First-principles data

Li3Sb in Fm-3m, +3.6% shear strain between [001] and [110] by PBEsol+D3(BJ) (remark: doubtful: differences from other cells or methods may come from unequal k-meshes, smearings or other settings) → CBM effective mass 0.37 m_0
rock-salt ZnO by DFT-PBEsol → isotropic shear modulus μ (Hill approximation) 69.26 GPa, VRH-averaged elastic modulus E 185.0 GPa, energy difference ΔE with respect to the wurtzite phase 110.2 meV per atom, ν (Hill average) 0.335, longitudinal sound speed in the polycrystalline material 6.354 km s⁻¹; vs measured: ZnO (P63mc): shear modulus 44.2 GPa, Young's modulus 123 GPa (298 K, isotropic average from single-crystal elastic constants), longitudinal speed of sound 6.4 km/s (300 K); ZnO (hexagonal, P63mc): Poisson's ratio 0.358 (293 K, polycrystal average from single-crystal data)
orthorhombic Si2P2O in Cmc2_1 by PBE+D3 → CBM effective mass 0.42 m_0
YScGaN3 in P3m1 by DFT-PBE → calculated E_g 0.80 eV
tetragonal ordered Si0.5Ge0.25Sn0.25 in P-4m2, (001) in-plane biaxial strain of -1% by PET-OMat-S (machine-learned potential) → strain-induced change in total energy 1.654 meV per atom, ⟨σ_∥⟩ (tension positive) -1.073 GPa
monoclinic InSc2Na3S6 in C2/m by DFT-PBEsol → static relative permittivity 15.8
CsCl-type AgY by DFT-PBEsol (remark: without LO-TO splitting) → highest-frequency Γ mode without LO–TO splitting 124 cm⁻¹
rhombohedral LiAsH6 in R-3 by DFT (r2SCAN) → hole effective mass m_h* harmonically averaged over directions 1.940 m_0